Calculated properties

When CoCr₂ (space group Fd3̄m) is calculated with MEAM (force field), the lowest optical phonon at the zone centre (negative if imaginary) is 377.6 cm⁻¹.
When Na₅KO₂S (space group Cm) is calculated with DFT-PBEsol (remark: doubtful), the static dielectric constant is 7.5.
When Ni₂TiHfGe₂ (space group R3m) is calculated with DFT-PBEsol, the volume is 15.4 Å³/atom.
We ran DFT-PBEsol on Sn6SiGe3 (space group R3m) and found that its theoretical band gap is 0.00 eV.
We ran MACE-MPA-0 (machine-learned potential) on Al₃GaAsSb₃ (space group P3m1) and found that its formation energy is -0.20 eV/atom.
We ran DFT (r2SCAN) on Sn₃Rh₄Nb₄Sb (space group P4̄3m) (using the Nb₄Rh₄Bi₃Sb cell parameters) and found that its lowest optical phonon at the zone centre (negative if imaginary) is 60.66 cm⁻¹.
When Al5P3Sb2 (space group R3m) is calculated with DFT (r2SCAN), the formation energy is -0.47 eV/atom.
When AgHI2 (space group I4/mcm) is calculated with WC, the mean electron effective mass is 0.13 m_e.
We ran DFT-PBEsol on Zn₂Pt₂Rh₂MoNb (space group C222) and found that its bulk modulus is 244 GPa.
We ran PBEsol+DMFT on TiZr₂O (space group C2/c) and found that its largest lasting moment of a d shell in the paramagnet is 0.173 μB, its largest instantaneous moment of a d shell is 1.610 μB and its mass enhancement of the quasiparticles is 1.143.
We ran PET-MAD-S 1.6 (machine-learned potential) on LaLuSe2F2 (space group Amm2) and found that its volume is 23.7 Å³/atom.
When Cd₂Al₃ZnCa₃ (space group P6̄2m) is calculated with SevenNet-0 (machine-learned potential) (remark: doubtful: it relaxed to a cell whose proportions differ from the given one's by over 8%), the elastic constant C44 is 19.68 GPa, the Poisson's ratio (Hill average) is 0.331, the longitudinal speed of sound in a polycrystal is 4.133 km/s, the transverse speed of sound in a polycrystal is 2.079 km/s and the elastic Debye temperature is 243.4 K.
We ran hybrid DFT (HSE06) on Y2AuO2 (space group I4/mmm) and found that its density of states within about 0.2 eV of the Fermi level is 0.142 states/eV per atom, its shear modulus (Hill average) is 36.87 GPa, its Young's modulus (Hill average) is 97.23 GPa, its elastic constant C11 is 160.6 GPa, its elastic constant C12 is 79.98 GPa and its elastic constant C13 is 46.54 GPa.
We ran hybrid DFT (HSE06) on Ga₅Hf (space group Cmmm) (using the HfAl₅ cell parameters) and found that its theoretical band gap is 0.00 eV.
When tungstic oxide (WO₃) (space group Pbcn) (under uniaxial strain of -0.5% in the [100] direction) is calculated with CHGNet 0.3.0 (machine-learned potential), the lowest optical phonon at the zone centre (negative if imaginary) is 29.10 cm⁻¹.
When TiHgCu₂S₄ (space group I4̄2m) is calculated with DFT-PBEsol, the lowest optical phonon at the zone centre (negative if imaginary) is 42.50 cm⁻¹.